Within DFT (PBEsol), the band of the bend of SiH bonded to three Si (the lower in wavenumber of 2 such; one mode per cell) at the reacting site after the step Si2H5* → SiH* + SiH4(g) (at two bonded surface atoms (Si-Si2H5 and Si-H)) on Si(110) with adsorbed H covering the rest of the surface (cell covering 1.3 square nanometres) (remark: not checked against measurements; the product may have lower forms; rough, from few k-points) is found to have an absolute IR intensity A per cell (E ∥ surface, both directions summed) of 140 km/mol. The band of the torsion of OH bonded to Si (2 modes per cell) at the reacting site before the step Hf-O-H* + ZrCl4 → Hf-O-ZrCl3* + HCl (earlier: HfCl4 binds at O-H and loses Cl as HCl, then H2O replaces the grafted group's Cl with OH, releasing HCl (three times)) on α-cristobalite SiO2(101) surface with 4.9 single silanol groups per nm² (cell covering 1.6 square nanometres) was studied in r2SCAN+rVV10 (remark: not checked against measurements), where its IR intensity per cell with the field normal to the surface equals 22 km/mol. Within DFT (PBEsol), the band of the antisymmetric C-H stretch of CH3 bonded to Si (6 modes per cell) at the reacting site after the step O-H* + SiMe3(NMe2) → O-SiMe3* + HNMe2 on amorphous Al2O3 with 7.2 OH per nm² (1.1 nm² cell) (remark: not checked against measurements; one small patch, and a learned potential made the glass; the product may have lower forms; rough, from few k-points) is found to have an absolute IR intensity A per cell (E ∥ surface, both directions summed) of 53 km/mol. Within DFT (PBEsol), the band of the antisymmetric N-C stretch of CH3 bonded to N (mixed with the skeletal bend at Ge bonded to three Ge and N; rock of CH3 bonded to N; one mode per cell) at the reacting site after the step Ge-H* + SiMe3(NMe2) → Ge-NMe2* + SiHMe3 on (2×1)-reconstructed Ge(100) surface with each dimer atom capped by a single H (cell covering 1.3 square nanometres) (remark: not checked against measurements; the product may have lower forms) is found to have an IR intensity per cell with the field normal to the surface of 2.4 km/mol. Within r2SCAN+rVV10, the band of the bend of OH bonded to two Hf (the 3rd highest in wavenumber of 5 such; one mode per cell) at the reacting site after the step O-H* + HfCl4 → O-HfCl3* + HCl on hydroxylated (-111) surface of monoclinic HfO2 with 2.3 terminal OH/nm² and 2.3 bridging OH/nm² (cell covering 1.3 square nanometres) (remark: not checked against measurements; the product may have lower forms) is found to have an IR intensity per cell with the field normal to the surface of 71 km/mol. Within DFT (PBEsol), the band of the free N-H stretch of weakly hydrogen-bonded NH2 bonded to Hf and Si (one mode per cell) at the reacting site before the step N-HfCl3* + NH3 → N-HfCl2(NH2)* + HCl (earlier: HfCl4 binds at N-H and loses Cl as HCl) on β-Si3N4(0001) with 6.0 NH2 and 6.0 NH per nm² (1.5 nm² cell) (remark: not checked against measurements) is found to have an IR intensity per cell with the field normal to the surface of 0.0 km/mol. Within r2SCAN+rVV10, the band of the torsion of NH2 bonded to Al (mixed with the wag of NH2 bonded to Al; the lower in wavenumber of 2 such; one mode per cell) on AlN(0001) with NH2 and NH3 coadsorbed in a 3:1 ratio and occupying all top-layer Al sites (cell covering 1.0 square nanometres) (remark: not checked against measurements; the slab has an unscreened polarization field) is found to have an IR intensity per cell with the field normal to the surface of 14 km/mol.